Simulation summary

At the r²SCAN+rVV10 level, Mg2Ga2Se4S (P-3m1, #164) (T = 300 K) shows a phonon frequency at 50% of cumulative κ_lat (grain size 100 nm) of 68 cm⁻¹ and a phonon frequency at 90% of cumulative κ_lat (grain size 100 nm) of 118 cm⁻¹.
According to r²SCAN+rVV10, BiI3 (P-31m, #162) (T = 300 K) has a phonon frequency at 50% of cumulative κ_lat (grain size 100 nm) of 23 cm⁻¹ and a phonon frequency at 90% of cumulative κ_lat (grain size 100 nm) of 85 cm⁻¹.
According to r²SCAN+U, CuNiAuO4 (Imma, #74) (T = 600 K) has a phonon frequency at 50% of cumulative κ_lat (grain size 100 nm) of 64 cm⁻¹ and a phonon frequency at 90% of cumulative κ_lat (grain size 100 nm) of 232 cm⁻¹.
According to DFT (r2SCAN), Lu2Mo3O12 (C2/c, #15) (T = 600 K) has a phonon frequency at 50% of cumulative κ_lat (grain size 100 nm) of 57 cm⁻¹ and a phonon frequency at 90% of cumulative κ_lat (grain size 100 nm) of 695 cm⁻¹.
According to DFT (r2SCAN), Nb2NiRuSn2 (I-42d, #122) (T = 300 K) has a phonon frequency at 50% of cumulative κ_lat (grain size 100 nm) of 89 cm⁻¹ and a phonon frequency at 90% of cumulative κ_lat (grain size 100 nm) of 178 cm⁻¹.
According to DFT (r2SCAN), SrWN3 (P1, #1) (T = 300 K) has a phonon frequency at 50% of cumulative κ_lat (grain size 100 nm) of 82 cm⁻¹ and a phonon frequency at 90% of cumulative κ_lat (grain size 100 nm) of 160 cm⁻¹.
At the DFT (r2SCAN) level, CsPdF3 (Pm-3m, #221) (T = 300 K) shows a phonon frequency at 50% of cumulative κ_lat (grain size 100 nm) of 98 cm⁻¹ and a phonon frequency at 90% of cumulative κ_lat (grain size 100 nm) of 184 cm⁻¹.
At the r²SCAN+U level, LaCrO3 (Pnma, #62) (T = 600 K) shows a phonon frequency at 50% of cumulative κ_lat (grain size 100 nm) of 73 cm⁻¹ and a phonon frequency at 90% of cumulative κ_lat (grain size 100 nm) of 335 cm⁻¹.
At the DFT (r2SCAN) level, wurtzite BAs (P63mc, #186) (T = 300 K) shows a phonon frequency at 50% of cumulative κ_lat (grain size 100 nm) of 193 cm⁻¹ and a phonon frequency at 90% of cumulative κ_lat (grain size 100 nm) of 268 cm⁻¹.
At the r²SCAN+rVV10 level, Ga2SiTe (I-42d) (at 300 K) shows a phonon frequency at 50% of cumulative κ_lat (grain size 100 nm) of 62 cm⁻¹ and a phonon frequency at 90% of cumulative κ_lat (grain size 100 nm) of 127 cm⁻¹.
At the r²SCAN+U level, Ba2Fe2Ti4O13 (C2/m, #12) (T = 600 K) shows a phonon frequency at 50% of cumulative κ_lat (grain size 100 nm) of 78 cm⁻¹ and a phonon frequency at 90% of cumulative κ_lat (grain size 100 nm) of 380 cm⁻¹.
According to r²SCAN+rVV10, MoTeSe (R3m, #160) (T = 600 K) has a phonon frequency at 50% of cumulative κ_lat (grain size 100 nm) of 69 cm⁻¹ and a phonon frequency at 90% of cumulative κ_lat (grain size 100 nm) of 117 cm⁻¹.
At the DFT (r2SCAN) level, NaBa2IO6 (Fm-3m) (at 300 K) shows a phonon frequency at 50% of cumulative κ_lat (grain size 100 nm) of 72 cm⁻¹ and a phonon frequency at 90% of cumulative κ_lat (grain size 100 nm) of 255 cm⁻¹.
At the DFT (r2SCAN) level, Sr3CaIr2O9 (P21/c, #14) (T = 600 K) shows a phonon frequency at 50% of cumulative κ_lat (grain size 100 nm) of 49 cm⁻¹ and a phonon frequency at 90% of cumulative κ_lat (grain size 100 nm) of 115 cm⁻¹.
According to r²SCAN+rVV10, β-KBiSe2 (T = 300 K) has a phonon frequency at 50% of cumulative κ_lat (grain size 100 nm) of 60 cm⁻¹ and a phonon frequency at 90% of cumulative κ_lat (grain size 100 nm) of 126 cm⁻¹.
At the DFT (r2SCAN) level, Dy3GaS6 (Cmc21) (at 300 K) shows a phonon frequency at 50% of cumulative κ_lat (grain size 100 nm) of 46 cm⁻¹ and a phonon frequency at 90% of cumulative κ_lat (grain size 100 nm) of 116 cm⁻¹.
At the r²SCAN+U level, CuNiInF6 (P-31c, #163) (T = 300 K) shows a phonon frequency at 50% of cumulative κ_lat (grain size 100 nm) of 53 cm⁻¹ and a phonon frequency at 90% of cumulative κ_lat (grain size 100 nm) of 207 cm⁻¹.
At the r²SCAN+U level, Ni2Ge3O8 (C2/m, #12) (T = 300 K) shows a phonon frequency at 50% of cumulative κ_lat (grain size 100 nm) of 100 cm⁻¹ and a phonon frequency at 90% of cumulative κ_lat (grain size 100 nm) of 265 cm⁻¹.
According to DFT (r2SCAN), YAlGeO5 (Pbam, #55) (T = 300 K) has a phonon frequency at 50% of cumulative κ_lat (grain size 100 nm) of 109 cm⁻¹ and a phonon frequency at 90% of cumulative κ_lat (grain size 100 nm) of 347 cm⁻¹.
At the DFT (r2SCAN) level, spinel ZnIn2O4 (T = 300 K) shows a phonon frequency at 50% of cumulative κ_lat (grain size 100 nm) of 82 cm⁻¹ and a phonon frequency at 90% of cumulative κ_lat (grain size 100 nm) of 185 cm⁻¹.
At the DFT (r2SCAN) level, α-BaB2O4 (T = 300 K) shows a phonon frequency at 50% of cumulative κ_lat (grain size 100 nm) of 43 cm⁻¹ and a phonon frequency at 90% of cumulative κ_lat (grain size 100 nm) of 113 cm⁻¹.
At the r²SCAN+rVV10 level, GaGeSb (P-3m1) (at 600 K) shows a phonon frequency at 50% of cumulative κ_lat (grain size 100 nm) of 63 cm⁻¹ and a phonon frequency at 90% of cumulative κ_lat (grain size 100 nm) of 120 cm⁻¹.
At the DFT (r2SCAN) level, fergusonite PrNbO4 (T = 300 K) shows a phonon frequency at 50% of cumulative κ_lat (grain size 100 nm) of 83 cm⁻¹ and a phonon frequency at 90% of cumulative κ_lat (grain size 100 nm) of 336 cm⁻¹.
According to DFT (r2SCAN), CuPtPS2 (Cmc21, #36) (T = 300 K) has a phonon frequency at 50% of cumulative κ_lat (grain size 100 nm) of 76 cm⁻¹ and a phonon frequency at 90% of cumulative κ_lat (grain size 100 nm) of 140 cm⁻¹.